{"formula": "Cd2Bi2S4IBr", "sg": "Cm", "xc": "DFT (r2SCAN)", "mean separation ⟨d⟩ between bromine and its 2 closest neighbors [Å]": 2.758, "mean separation ⟨d⟩ between iodine and its 2 closest neighbors [Å]": 2.955}
{"formula": "AlScBr₄Cl₂", "sg": "P1̄", "xc": "DFT-PBE", "mean separation ⟨d⟩ between bromine and its 2 closest neighbors [Å]": 2.600}
{"formula": "Mg₂Cs₂Br₂ClI₃", "sg": "Pm", "xc": "DFT-PBEsol", "mean separation ⟨d⟩ between bromine and its 2 closest neighbors [Å]": 2.645, "mean separation ⟨d⟩ between chlorine and its 2 closest neighbors [Å]": 2.468}
{"formula": "H₄MnO₂Br₂", "sg": "C2/m", "xc": "DFT (r2SCAN)", "remark": "not the ground state", "mean separation ⟨d⟩ between bromine and its 2 closest neighbors [Å]": 2.366}